reactant complex of the gas-phase oxidative addition NbHCp2 + N2H4 → NbH(NH2)2Cp2, triplet; r²SCAN-D4//ωB97X-D3(BJ) (remark: not checked against measurements); enthalpy at 298 K relative to the separated reactants -18.5 kJ/mol
the product complex of the gas-phase protolysis Ru(acac)3 + HCl → Ru(acac)2Cl + Hacac, doublet; Hacac: acetylacetone (enol), acac: acetylacetonate; ωB97M-V//ωB97X-D3(BJ) (remark: not checked against measurements); enthalpy at 298 K relative to the separated reactants -39.8 kJ/mol
product complex of the gas-phase protolysis Ru(MeCp)2 + CH3OH → Ru(CH3O)(MeCp) + MeCpH, singlet; MeCpH: 1-methylcyclopentadiene; r²SCAN-D4//ωB97X-D3(BJ) (remark: not checked against measurements); enthalpy at 298 K relative to the separated reactants 103.6 kJ/mol
reactant complex of the gas-phase protolysis Sc(Me-amd)3 + H2O2 → Sc(Me-amd)2(OOH) + HMe-amd, singlet; HMe-amd: N,N'-dimethylacetamidine, Me-amd: N,N'-dimethylacetamidinate; PW6B95-D3(BJ)//ωB97X-D3(BJ) (remark: not checked against measurements); enthalpy at 298 K relative to the separated reactants -55.9 kJ/mol
pre-reactive complex for the protonolysis reaction WO2Cl2 + H2O2 → WO2(OOH)Cl + HCl in the gas phase, singlet; PBE0-D3(BJ)//ωB97X-D3(BJ) (remark: not checked against measurements); enthalpy at 298 K relative to the separated reactants -41.1 kJ/mol
the product complex of the gas-phase ligand exchange RuCl4 + AlI3 → RuCl3I + AlClI2, singlet; PBE0-D3(BJ)//ωB97X-D3(BJ) (remark: not checked against measurements; a ground state's spin is unsure; spin-contaminated); enthalpy at 298 K relative to the separated reactants -139.7 kJ/mol
product complex of the gas-phase protolysis Ru(C2H5)Cp(CO)2 + PH3 → Ru(C2H5)(PH2)(CO)2 + CpH, singlet; PBE0-D3(BJ)//ωB97X-D3(BJ) (remark: not checked against measurements); enthalpy at 298 K relative to the separated reactants 71.6 kJ/mol
the reactant complex of the gas-phase protolysis Ti(N(CH3)2)2Cl2 + N2H4 → Ti(N(CH3)2)(NH2NH)Cl2 + HN(CH3)2, singlet; PBE0-D3(BJ)//ωB97X-D3(BJ) (remark: not checked against measurements); enthalpy at 298 K relative to the separated reactants -60.4 kJ/mol
pre-reactive complex for the protonolysis reaction MoI4 + N2H4 → Mo(NH2NH)I3 + HI in the gas phase, triplet; ωB97M-V//ωB97X-D3(BJ) (remark: not checked against measurements); enthalpy at 298 K relative to the separated reactants -114.1 kJ/mol
post-reaction complex for the gas-phase silyl transfer Al(CH3)2Cl + Si2Cl6 → Al(SiCl3)(CH3)Cl + SiCl3CH3, singlet; PBE0-D3(BJ)//ωB97X-D3(BJ) (remark: not checked against measurements); enthalpy at 298 K relative to the separated reactants -70.6 kJ/mol
reactant complex of the gas-phase abstraction MoH2(EtCp)2 + O → MoH(EtCp)2 + OH, triplet; PW6B95-D3(BJ)//ωB97X-D3(BJ) (remark: not checked against measurements); enthalpy at 298 K relative to the separated reactants -128.4 kJ/mol
intermediate in the gas-phase ligand-exchange reaction Co(CH2CHCH2)(CO)3 + AlH(CH3)2 → CoH(CO)3 + Al(CH2CHCH2)(CH3)2, singlet, with both the old and the new bonds, off the path; r²SCAN-D4//ωB97X-D3(BJ) (ωB97X-V for some structures) (remark: not checked against measurements); enthalpy at 298 K relative to the separated reactants -55.3 kJ/mol
pre-reaction complex of the gas-phase protolysis TaF5 + CH3C(O)OH → Ta(CH3C(O)O)F4 + HF, singlet; PW6B95-D3(BJ)//ωB97X-D3(BJ) (remark: not checked against measurements); enthalpy at 298 K relative to the separated reactants -117.8 kJ/mol
product complex of the gas-phase ligand exchange Ni(CH2CHCH2)Cp + SiCl4 → NiCpCl + SiCl3CH2CHCH2, singlet; PBE0-D3(BJ)//ωB97X-D3(BJ) (remark: not checked against measurements); enthalpy at 298 K relative to the separated reactants -34.3 kJ/mol
the reactant complex of the gas-phase protolysis Ti(CH3)Cl3 + N2H4 → Ti(NH2NH)(CH3)Cl2 + HCl, singlet; r²SCAN-D4//ωB97X-D3(BJ) (remark: not checked against measurements); enthalpy at 298 K relative to the separated reactants -72.0 kJ/mol
intermediate of the gas-phase ligand exchange Rh(MeCp)(chd) + AlCl3 → Rh(chd)Cl + Al(MeCp)Cl2, singlet, with both the old and the new bonds; chd: 1,3-cyclohexadiene; PBE0-D3(BJ)//ωB97X-D3(BJ) (remark: not checked against measurements); enthalpy at 298 K relative to the separated reactants -45.4 kJ/mol
pre-reactive complex for the protonolysis reaction RuO(NH2)F3 + NH3 → RuO(NH2)2F2 + HF in the gas phase, singlet; ωB97M-V//ωB97X-D3(BJ) (remark: not checked against measurements); enthalpy at 298 K relative to the separated reactants -70.0 kJ/mol
the reactant complex of the gas-phase abstraction Cu(P(CH3)3)Cp + NH2 → Cu(P(CH2)(CH3)2)Cp + NH3, doublet; PBE0-D3(BJ)//ωB97X-D3(BJ) (remark: not checked against measurements); enthalpy at 298 K relative to the separated reactants -93.7 kJ/mol
reactant complex of the gas-phase protolysis Ir(hfac)(CO)2 + HCOOH → Ir(HCOO)(CO)2 + Hhfac, singlet; Hhfac: hexafluoroacetylacetone (enol), hfac: hexafluoroacetylacetonate; PBE0-D3(BJ)//ωB97X-D3(BJ) (remark: not checked against measurements); enthalpy at 298 K relative to the separated reactants 4.1 kJ/mol
an intermediate of the gas-phase ligand exchange RuHCl(CO)3 + AlH3 → RuH2(CO)3 + AlH2Cl, singlet, with both the old and the new bonds; PBE0-D3(BJ)//ωB97X-D3(BJ) (remark: not checked against measurements); enthalpy at 298 K relative to the separated reactants -225.5 kJ/mol
post-reactive complex in the gas-phase reaction of PtF6 with HBr to give PtBrF5 and HF, triplet; r²SCAN-D4//ωB97X-D3(BJ) (remark: not checked against measurements; strong spin-orbit coupling is left out); enthalpy at 298 K relative to the separated reactants -126.4 kJ/mol
reactant complex (RC) for the ligand-exchange reaction WHCl5 + BH3 → WH2Cl4 + BH2Cl in the gas phase, singlet; PBE0-D3(BJ)//ωB97X-D3(BJ) (remark: not checked against measurements); enthalpy at 298 K relative to the separated reactants -44.6 kJ/mol
product complex of the gas-phase ligand exchange Ru(CH2CHCH2)2(cod) + SiH2Cl2 → Ru(CH2CHCH2)(cod)Cl + SiH2ClCH2CHCH2, singlet; cod: 1,5-cyclooctadiene; PW6B95-D3(BJ)//ωB97X-D3(BJ) (remark: not checked against measurements); enthalpy at 298 K relative to the separated reactants 7.4 kJ/mol